Q: What does r²SCAN give for HfNbPt₄ [C2/m]?
A: The states at the Fermi level per eV per atom of its element (Hf 5d) is 0.31, the states at the Fermi level per eV per atom of its element (Nb 4d) is 0.46 and the states at the Fermi level per eV per atom of its element (Pt 5d) is 0.11.

Task: estimate the r²SCAN result for La₂RuAg [P4/mmm].
Answer: states at the Fermi level per eV per atom of its element (La 5d) 0.71, states at the Fermi level per eV per atom of its element (La 4f) 0.087, states at the Fermi level per eV per atom of its element (Ru 4d) 0.54 and states at the Fermi level per eV per atom of its element (Ag 4d) 0.038

Q: What does r²SCAN give for NaYNiH₆ [F4̄3m]?
A: The states at the Fermi level per eV per atom of its element (Y 4d) is 0.14, the states at the Fermi level per eV per atom of its element (Ni 3d) is 0.15 and the states at the Fermi level per eV per atom of its element (H 1s) is 0.020.

Task: estimate the r²SCAN result for LaAl [Cmcm].
Answer: states at the Fermi level per eV per atom of its element (La 5d) 0.41, states at the Fermi level per eV per atom of its element (La 4f) 0.050 and states at the Fermi level per eV per atom of its element (Al 3p) 0.16

Task: estimate the r²SCAN result for CaFeCuC [P4/nmm].
Answer: states at the Fermi level per eV per atom of its element (Ca 3d) 0.25, states at the Fermi level per eV per atom of its element (Fe 3d) 1.18, states at the Fermi level per eV per atom of its element (Cu 3d) 0.036 and states at the Fermi level per eV per atom of its element (C 2p) 0.23

Task: estimate the r²SCAN result for Na2CdSn [P63/mmc].
Answer: states at the Fermi level per eV per atom of its element (Cd 4d) 0.004, states at the Fermi level per eV per atom of its element (Sn 5s) 0.00 and states at the Fermi level per eV per atom of its element (Sn 5p) 0.16

Task: estimate the r²SCAN result for Ti₂V₅Mo₄ [C2/m].
Answer: states at the Fermi level per eV per atom of its element (Ti 3d) 1.08, states at the Fermi level per eV per atom of its element (V 3d) 1.17 and states at the Fermi level per eV per atom of its element (Mo 4d) 0.70

Q: What does r²SCAN give for Mg₆In₅ [Cmmm]?
A: The states at the Fermi level per eV per atom of its element (In 5s) is 0.11 and the states at the Fermi level per eV per atom of its element (In 5p) is 0.48.